First-principles data

We ran rev-vdW-DF2 on the reaction cyclo[C(C)CCC(CC)CHCH]* → cyclo[C(C)CCC(C)CHCH]* + C* on Ru(10-15) (remark: not checked against measurements) and found that its reaction energy with each species adsorbed separately is 0.14 eV. We ran optB88-vdW//rev-vdW-DF2 on the reaction MoCpCl* → MoCl* + (Cp)* on Mo(110) (remark: this method puts whole depositions too far uphill) and found that its reaction energy with each species adsorbed separately is 0.27 eV. We ran HSE06-D3(BJ)//r2SCAN+rVV10 on the reaction CH3* + H* → CH4(g) (recombinative desorption) at the two atoms of one dimer (Ge-CH3 and Ge-H) on otherwise adsorbate-free Ge(001)-(2×1) (periodic surface cell, 2.56 nm²) (remark: not checked against measurements) and found that its net reaction energy to the desorbed, separated products is 0.85 eV, its surface reaction energy excluding product desorption is 0.87 eV and its desorption energy of the gaseous product is -0.02 eV. We ran RPBE//rev-vdW-DF2 on the reaction Al(N(CH3)2)2Br* → Al(N(CH3)2)Br* + N(CH3)2* on Al-terminated γ-TiAl(110) (remark: this method puts whole depositions too far uphill) and found that its reaction energy with each species adsorbed separately is -0.02 eV. We ran rev-vdW-DF2 on the C2H5 + O → CH3CH + OH reaction with all species adsorbed on W(110) (remark: not checked against measurements) and found that its reaction energy with each species adsorbed separately is 0.80 eV. When the reaction CH3C* → CH2C* + H* on Si-terminated tetragonal WSi2(112) is calculated with rev-vdW-DF2 (remark: not checked against measurements; the surface itself rearranges), the reaction energy with each species adsorbed separately is 0.15 eV. We ran optB88-vdW//rev-vdW-DF2 on the reaction CH3CH(CH3)O* + NH3* → CH3CH(CH3)OH* + NH2* on N/Ti-terminated TiN(100) (remark: not checked against measurements) and found that its reaction energy with each species adsorbed separately is 1.01 eV. When Al(CH3CH(CH2)CH3)I* → Al(CH3CH(CH2)CH3)* + I* on the Al/Sc-terminated Al3Sc(111) surface is calculated with r2SCAN+rVV10//rev-vdW-DF2 (remark: this method puts whole depositions too far uphill), the reaction energy with each species adsorbed separately is -0.13 eV. We ran r2SCAN+rVV10//rev-vdW-DF2 on loss of one I atom from adsorbed SiF2I to the surface, forming SiF2* and I*, on Si-terminated TiSi2 (C54) (111) (remark: not checked against measurements) and found that its reaction energy with each species adsorbed separately is -0.09 eV. We ran ωB97M-V//r2SCAN+rVV10 on the reaction benzotriazole → C6H4N3* + H* (by N-H scission, opening one of the surface's Si-O bonds) on amorphous SiO2 with 4.1 OH/nm² (simulation cell cross-section 1.45 nm²) (remark: not checked against measurements; one patch of a glass that a learned potential made; the slab has a lower form) and found that its reaction energy from the separated reactants to the adsorbed products is -0.37 eV. We ran r2SCAN+rVV10//rev-vdW-DF2 on BHCl2* dissociation to BCl2* + H* at the (111) surface of copper (remark: not checked against measurements) and found that its reaction energy with each species adsorbed separately is 0.30 eV. When the reaction OH* + BuSH → SBu* + H2O (BuSH = butanethiol) on OH-terminated a-WO3 (4.1 OH/nm²) as a model for tungsten native oxide (simulation cell cross-section 1.46 nm²) is calculated with rev-vdW-DF2//r2SCAN+rVV10 (remark: not checked against measurements; one patch of a glass that a learned potential made), the ΔE_rxn (separated reactants → separated products) is -0.10 eV. When SiF2I* → SiF2* + I* on the Si-terminated Mo3Si(110) surface is calculated with r2SCAN+rVV10//rev-vdW-DF2 (remark: not checked against measurements), the reaction energy with each species adsorbed separately is 0.18 eV. We ran HSE06-D3(BJ)//r2SCAN+rVV10 on the etch step *Zr + *OH + HF(g) → *Zr-F + H2O(g) (HF turning OH into H2O; once the site has reacted with 1 HF) on bare m-ZrO2(-111) surface (1.33 nm^2 surface supercell) (remark: not checked against measurements) and found that its ΔE_rxn (separated reactants → separated products) is -0.27 eV, its reaction energy from the separated reactants to the adsorbed products, before desorption is -1.13 eV and its product desorption energy is 0.86 eV. When the reaction cyclo[CH(SiH2)CHCHCHCH]* → (Cp)* + SiH2* on Si-terminated TaSi2(10-12) is calculated with rev-vdW-DF2 (remark: not checked against measurements), the reaction energy with each species adsorbed separately is 0.40 eV. We ran optB88-vdW//rev-vdW-DF2 on the elementary step CF* -> C* + F* on the Ir(111) surface (remark: not checked against measurements) and found that its reaction energy with each species adsorbed separately is 0.56 eV. We ran r2SCAN+rVV10//rev-vdW-DF2 on the surface reaction TaBr5_ads + H_ads → TaBr4_ads + HBr_ads on Al-terminated Al3Ta(110) (remark: this method puts whole depositions too far uphill) and found that its reaction energy with each species adsorbed separately is 0.40 eV. We ran r2SCAN+rVV10 on the reaction Si-O + H2 → Si-H + H-O of one molecule with one Si-O bond in Si30C10O55H30 model of organosilicate glass (SiCOH) with a methyl-to-silicon ratio of 1:3 (minimum encountered when sampling such bonds) (remark: this method missed its lab check on reaction energies; the glass is a bond-switching model) and found that its ΔE_r with respect to the isolated gas molecule and the empty glass host (exothermic if < 0) is 0.70 eV. When the reaction CoO(Cp)* → Co(Cp)* + O* on Co(0001) is calculated with RPBE//rev-vdW-DF2 (remark: this method puts whole depositions too far uphill), the reaction energy with each species adsorbed separately is -0.02 eV. When the reaction B-O + H2O → B-OH + H-O of one molecule with one B-O bond in Si28B6P4O75 model of BPSG with three B and two P for every 14 Si (for cleavage of one typical 1.37 Å bond between the B under attack (bound to 3 O) and the departing O (bound to 1 B and 1 Si, bond angle 138°)) is calculated with r2SCAN on r2SCAN+rVV10 geometries (remark: the same calculation in r2SCAN+rVV10 missed its lab check on reaction energies; the glass is a bond-switching model), the ΔE_r with respect to the isolated gas molecule and the empty glass host (exothermic if < 0) is -0.05 eV. When SiCl2SiCl3* → SiCl3* + SiCl2* on Si-terminated CoSi2(111) is calculated with r2SCAN+rVV10//rev-vdW-DF2 (remark: not checked against measurements), the reaction energy with each species adsorbed separately is -0.92 eV. We ran RPBE//rev-vdW-DF2 on the reaction Pt(MeCp)* → Pt* + (MeCp)* on Pt(111) (remark: this method puts whole depositions too far uphill) and found that its reaction energy with each species adsorbed separately is 0.96 eV. When CH2CH* → CH2C* + H* on the Si-terminated NbSi2(10-12) surface is calculated with RPBE//rev-vdW-DF2 (remark: not checked against measurements), the reaction energy with each species adsorbed separately is 0.11 eV. We ran PBE0-D3(BJ) on r2SCAN+rVV10 geometries on the reaction C=C + HF → C(F)-CH of one molecule with one C=C bond in a-C:H with 36 at.% H (modeled as C96H54) (minimum encountered when sampling such bonds) (remark: the same calculation in r2SCAN+rVV10 missed its lab check on reaction energies; the glass is a bond-switching model) and found that its ΔE_r with respect to the isolated gas molecule and the empty glass host (exothermic if < 0) is -1.29 eV.